Calculated properties

[DFT (r2SCAN)] ordered La4Ge2.5Si0.5 in I-4: atomic volume = 30 Å3/atom
[r2SCAN+rVV10 shifted to the HSE06 gap] Li2UI6 in P-31c: n(0) = 2.04, optical dielectric constant = 4.17, refractive index at 589 nm = 2.12, Δn(λ → ∞) = 0.035, optical anisotropy Δn (589 nm) = 0.048, direct absorption onset at α = 1 μm⁻¹ = 2.62 eV
[DFT (r2SCAN)] Au3Ga2Al in Pmmn: density of states at the Fermi level with spin-orbit coupling = 0.28 per eV per atom
[DFT (r2SCAN)] NbFeAl in P-62m: number of 4d electrons per niobium atom in filled states = 4.4, niobium 4d band centre (filled states only, Fermi level at zero) = -2.44 eV, number of 3d electrons per iron atom in filled states = 6.8, iron 3d band centre (filled states only, Fermi level at zero) = -2.26 eV, number of 3p electrons per aluminum atom in filled states = 2.3, aluminum 3p band centre (filled states only, Fermi level at zero) = -3.24 eV
[DFT (r2SCAN)] LaZrGa in P4/nmm: ρλ figure of merit along the worst transport axis = 33.8 ×10⁻¹⁶ Ω m²
[r2SCAN+rVV10] C12H30N2O7 in R3: average Bader charge of C = 0.41 e, average Bader charge of H = 0.16 e, average Bader charge of O = -1.15 e, average Bader charge of N = -0.80 e
[hybrid DFT (HSE06)] CaNi3(CO3)4 in R32: theoretical direct band gap = 5.24 eV
[DFT (r2SCAN)] Zr2O(AsO4)2 in C2/m: number of 2p electrons per oxygen atom in filled states = 4.9, normalized first moment of the occupied O 2p projected density of states about the VBM = -2.14 eV
[r2SCAN+U+rVV10 shifted to the HSE06 gap] RbCoBr4 in I41/amd: n(0) = 1.85, optical dielectric constant = 3.43, refractive index at 589 nm = 2.27, Δn(λ → ∞) = 0.092, optical anisotropy Δn (589 nm) = 0.433, direct absorption onset at α = 1 μm⁻¹ = 2.26 eV
[DFT (r2SCAN)] LiBaTl4 in Cmcm: average Bader charge of Li = 0.85 e, average Bader charge of Ba = 1.21 e, average Bader charge of Tl = -0.51 e
[r2SCAN+rVV10] C32H30N6O6V2 in P-1: energy above the convex hull = 196 meV per atom, atomization energy per atom = 5.16 eV/atom, mass density = 1.62 g/cc
[DFT (r2SCAN)] Ca2RhIrZn in Imm2: number of 4d electrons per rhodium atom in filled states = 8.8, rhodium 4d band centre (filled states only, Fermi level at zero) = -2.16 eV, number of 5d electrons per iridium atom in filled states = 8.6, iridium 5d band centre (filled states only, Fermi level at zero) = -2.25 eV, number of 3d electrons per zinc atom in filled states = 10, zinc 3d band centre (filled states only, Fermi level at zero) = -7.12 eV